Simulation summary

When ziesite (Cu₂V₂O₇) is calculated with DFT-r2SCAN, the elongation of the equilibrium shape is 1.1, the flatness of the equilibrium shape is 1.179, the share of the equilibrium shape on its main form of face is 29 %, the mean surface energy of the equilibrium shape is 0.58 J/m², the formation energy of a 5 nm particle is -1.825 eV per atom and the sphericity of the equilibrium shape is 0.92.
We ran r2SCAN+rVV10 on Ca2ScPt7As3 in I-4m2 and found that its bulk modulus is 150 GPa.
We ran DFT-r2SCAN on Th₄GeAs₃ in Pm3̄m and found that its net moment is 0.00 μB per atom.
We ran the study of a defect (r2SCAN, against HSE06's band edges) on a Cd dopant on an In site (CdIn) in InAlP₂ in P4̄m2 and found that its defect's formation energy in mid-gap, under the growth that favours it is 0.23 eV.
When Mg₁₂Zn₁₁GeSe₂₄ in Pm is calculated with HSEsol, the calculated band gap is 1.64 eV.
When KTlCO₃ in C2/c is calculated with DFT-HSE06, the calculated least direct gap is 4.65 eV.
When the CeCuAsH (112) surface in P4/nmm is calculated with DFT-r2SCAN, the work function is 3.17 eV.
We ran DFT-PBEsol on filled skutterudite CeRu₄Sb₁₂ and found that its net moment is 0.00 μB per atom.
We ran DFT-PBEsol on TiSe in P6₃/mmc and found that its energy of formation is -1.20 eV per atom. As measured, TiSe (phase not stated) has a formation enthalpy of -222 kJ/mol (298.15 K, provisional value, uncertainty 42 kJ/mol, phase homogeneity range uncertain, calorimetry).
When AgCu24Ti3Mo4Se32 in I-42m is calculated with DFT-r2SCAN, the bulk modulus is 40 GPa.
We ran DFT-r2SCAN on Y₄Ga₂O₉ in P2₁/c and found that its density is 5.05 g/cm³, its energy above competing phases is 29 meV/atom and its cohesive energy is 6.46 eV/atom.
When MnSb3 in Im-3 is calculated with DFT-r2SCAN, the net moment is 0.00 μB per atom.
When a Tc dopant on a Sn site (TcSn) in Ti₇Sn₃O₂₀ in Cmmm is calculated with the study of a defect in HSE06 (with r2SCAN's lattice and size correction), the defect's donor level by HSE06, below the conduction-band bottom is 1.83 eV, the defect's acceptor level by HSE06, above the valence-band top is 2.98 eV and the defect's deepest level by HSE06, from the nearer band edge is 1.49 eV.
When Sr₁₆MnV₇O₃₂ in C2/m is calculated with r2SCAN+U (remark: the magnetic order is undecided), the net moment is 0.18 μB per atom.
We ran DFT-r2SCAN on a neutral vanadium vacancy (Vac_V) in HfVIr in Imma and found that its change of the net moment by a vacancy is 0.00 μB.
We ran r2SCAN+rVV10 on a neutral Zn vacancy in Li2ZnI4 in Pnma (Zn-rich) and found that its defect formation energy is 3.45 eV.
We ran DFT-r2SCAN on La₃Ni₆Al₂ in Im3̄m and found that its density is 7.14 g/cm³, its energy above competing phases is 63 meV/atom, its cohesive energy is 4.64 eV/atom and its states at Fermi level is 0.43 per eV per atom.
We ran r2SCAN+D4 on VSe5 in Cmcm and found that its largest atomic moment is 1.23 μB, its magnetisation is 0.00 T, its size of the spin polarisation at Fermi level is 0.00 % and its lead of parallel spins over the best other order is -8 meV per magnetic atom.
We ran DFT-HSE06 on Ca₂Ga₂O₅ in Ima2 and found that its calculated least direct gap is 4.02 eV.
When Ti₅Te₈ in C2/m is calculated with DFT-r2SCAN, the largest atomic moment is 0.70 μB, the magnetisation is 0.00 T, the size of the spin polarisation at Fermi level is 0.00 % and the lead of parallel spins over the best other order is -6 meV per magnetic atom.
We ran DFT-HSE06 on ScGaO₃ in C2/m and found that its calculated least direct gap is 5.33 eV.
We ran DFT-r2SCAN on Sc3CdN in Pm-3m and found that its net moment is 0.00 μB per atom.
When interstitial N in CoAl4 in Cmmm is calculated with MS2, the binding energy of one added N atom is 0.97 eV, the volume that one added N atom takes up is 13.9 Å³ and the change of the cell's net moment with one N atom added is 0.00 μB.
When Ag₂CdSiSeS₃ in Pmn2₁ is calculated with DFT-r2SCAN, the volume is 23.0 Å³ per atom.